Computed values

r²SCAN run on La2Pd4ZnSi3 (space group P-4m2) finished: mean Bader basin volume (La) = 21.0 Å³, mean Bader basin volume (Pd) = 20.4 Å³, mean Bader basin volume (Zn) = 13.7 Å³, mean Bader basin volume (Si) = 16.1 Å³
r²SCAN run on Mg7In5 (space group C2/m) finished: bulk modulus = 44 GPa